First-principles data

At the TASK level, Ga_i point defect near the interface of a-HfO$_{2}$ on a-In$_{3}$GaZn$_{2}$O$_{8}$ (2.6 Å into the amorphous In3GaZn2O8 from interface 2, bonded to 4 O at charge +3) (remark: one site in one model; shallow levels aren't counted; includes a wider rearrangement of the stack) shows an equilibrium charge state over the entire bandgap of amorphous In$_{3}$GaZn$_{2}$O$_{8}$ of 3 e.
According to HSE, C_O near the a-Al$_{2}$O$_{3}$/a-In$_{3}$GaZn$_{2}$O$_{8}$ interface (5.3 Å deep in a-In$_{3}$GaZn$_{2}$O$_{8}$, measured from interface 1) (remark: one site in one model; shallow levels aren't counted; includes a wider rearrangement of the stack) has an equilibrium charge state over the entire bandgap of amorphous In$_{3}$GaZn$_{2}$O$_{8}$ of 6 e.